formula; space group; theory; mass density [g cm⁻³]; average nearest-neighbour interatomic distance [Å]; unit-cell parameter a [Å]; ⟨d_NN⟩ (Pb site, 12-fold coordination) [Å]
cubic Pb₂AlBiO₆; Fm3̄m; HSE06; 9.772; 2.115; 7.975; 2.821